DFT results

SevenNet-l3i5 (machine-learned potential) gives Au₇Ag₂ (space group No. 162) a bulk modulus of 124 GPa.
EAM (force field) predicts that Zr₅Ni₂Pt (space group No. 115) has a highest zone-center phonon frequency of the computed cell of 339.4 cm-1.
LDA gives MnGe₄Se₅(100) (space group No. 79) (8.7 Å film) (remark: doubtful: it includes the strain energy of another functional's geometry) a surface energy γ of 0.47 J/m².
PET-OMAD-S (machine-learned potential) predicts that Tl₄Ga₄S₆TeSe (space group No. 8) has an atomic volume of 23.7 Å³ per atom.